Computed values

Formula	Case	Method	Remark	C_Q(¹⁷O) [MHz]	Quadrupole asymmetry parameter η
amorphous InGaZnO4	O atom (bonded to 2 In and 1 Ga; 3.93 Å from the defect) at an O vacancy holding two H (charge 0; as two H on metals; the missing O was bonded to 1 Ga and 2 Zn; nearest metals Zn at 1.5 Å, Zn at 2.7 Å, Zn at 2.8 Å, Zn at 3.5 Å and Ga at 3.5 Å)	r2SCAN meta-GGA	such values missed their lab check; a learned potential made the glass; the structure isn't a minimum in HSE06; includes a lasting rearrangement of the glass	5.34	0.27